| crystal | space group | functional | gap slope with pressure [meV/GPa] | calculated gap slope with log volume [eV] | calculated least direct gap slope with log volume [eV] | hydrostatic bulk modulus [GPa] |
|---|---|---|---|---|---|---|
| orthorhombic GaSr$_2$AsSe$_5$ | Cmc2$_1$, #36 | r2SCAN+rVV10 | 8.9 | -0.42 | -0.79 | 47.5 |
| orthorhombic GaLaOS$_2$ | Pca2$_1$, #29 | DFT (r2SCAN) | -79.4 | 4.78 | 4.78 | 60.1 |